Calculated properties

formula, theory, "α_V/3 (300 K, r2SCAN+U) [10⁻⁶/K]", mean linear thermal expansion coefficient from 300 to 1000 K calculated with r2SCAN+U [10⁻⁶/K], "Grüneisen γ (r²SCAN+U, 300 K)", αK_T at 300 K from r²SCAN+U [MPa/K], experiment
α-CoSO4, "r2SCAN+U, quasi-harmonic to first order", 8.4, 9.6, 0.79, 1.90, -
scheelite-type LuVO4, "r2SCAN+U, quasi-harmonic to first order", 6.7, 7.8, 1.20, 3.23, "LuVO4 (zircon, I41/amd): linear thermal expansion coefficient = 6.34 10⁻⁶/K (298 to 1273 K, average over axes, high-temperature XRD)"